Simulation summary

Task: estimate the r²SCAN ΔSCF on r²SCAN+rVV10 geometries result for an F atom (bonded to Hf, and to Hf of the surface; one of 3 alike) of intact adsorbed HfF4 on a-HfO2 (6.7 OH/nm²) (coverage 0.84 per nm²) (remark: its lab check passed, but had no case like this; one small patch, and a learned potential made the glass).
Answer: F 1s XPS binding energy referred to the vacuum level of the surface before adsorption and calibrated to a single measured peak 689.36 eV

Q: What does r²SCAN ΔSCF on r²SCAN+rVV10 geometries give for an F atom (in HF, which has no bond to the surface; bonded to H; donating an H bond to O) of reacted SF4 (split into F2OS (with O from the slab, with no bond to the surface), HF (with H from the slab, with no bond to the surface) and F (on Al)) on a-Al2O3 (7.2 OH/nm²) (coverage 0.90 per nm²) (remark: its lab check passed, but had no case like this; one small patch, and a learned potential made the glass; the surface is metastable, as it has a lower form; other products may be lower)?
A: The F 1s XPS binding energy referred to the vacuum level of the surface before adsorption and calibrated to a single measured peak is 690.70 eV.

Task: estimate the r²SCAN ΔSCF on r²SCAN+rVV10 geometries result for an F atom (bonded to H, and to Ru of the surface; donating an H bond to O) of intact adsorbed HF on Ru(0001) surface with a 1/4 ML p(2×2) oxygen adlayer in hcp hollow sites (coverage 0.99 per nm²) (remark: its lab check passed, but had no case like this).
Answer: binding energy E_b of the fluorine 1s level with respect to the Fermi energy after calibration to one experimental line 686.45 eV

Task: estimate the PBEsol ΔSCF on r²SCAN+rVV10 geometries result for an F atom (in a molecule with no bond to the surface; bonded to H; donating an H bond to O) of intact adsorbed HF on bare amorphous InGaZnO4 (coverage 0.86 per nm²) (remark: its lab check passed, but had no case like this; one small patch, and a learned potential made the glass; at best metastable, as a reacted form is lower).
Answer: F 1s XPS binding energy referred to the vacuum level of the surface before adsorption and calibrated to a single measured peak 690.63 eV